Formula & Space group & Case & Method & Result \\
\hline
tetragonal lead tungstate & - & (001)-oriented surface, 6.1 Å thin film & PET-OMAD-S (machine-learned potential) & surface energy per unit area 0.25 J/m2 \\
W2MoTeO12 & P1 & - & MACE-MPA-0 (machine-learned potential) & volume per atom 14.1 Å^3/atom \\